Formula & Space group & Case & Functional & Result & expt. \\
\hline
cubic InP & F-43m & - & PBE+D4 & theoretical minimum direct energy gap 0.630 eV & band gap 1.35 eV (sphalerite, at Γ) \\
RuNi & P4/mmm & - & DFT (PBEsol) & mass per unit volume 11.14 g/cm³; mean nearest-neighbour distance 2.562 angstrom; lattice parameter a 2.562 angstrom; unit-cell parameter c 3.629 angstrom; mean distance d$_{avg}$ of the 12 nearest atoms from the Ru site 2.563 angstrom & - \\
GaBPAs & P3m1 & - & DFT (PBEsol) & atomic volume 16.7 Å³ per atom & - \\
MgGeO$_3$ & P4mm & at 0.5 GPa & PBE+D3(BJ) & lattice parameter a 3.489 angstrom; unit-cell parameter c 4.660 angstrom; mass per unit volume 4.242 g/cm³; mean nearest-neighbour distance 1.865 angstrom; minimum distance from Mg to its nearest neighbors 2.082 angstrom; first-shell Mg bond distance (max.) 2.082 angstrom & MgGeO3 (ilmenite, R-3) at ambient pressure: density 4.97 g/cm³ \\